initially clean W(110) after adsorption of 1.2 Cl atoms per nm² (surface area of 0.85 nm² per cell) was studied in r²SCAN+rVV10 (remark: from a provisional projection), where its average Cl–W ICOHP of added Cl bonded to 3 W equals -2.25 eV and its avg. Cl-W bond order from ICOBI, added Cl on 3 W equals 0.31.